Crystal; Symmetry; Method; Calculated electronic band gap [eV]
SrLa₂O₄; #122; HSE; 5.4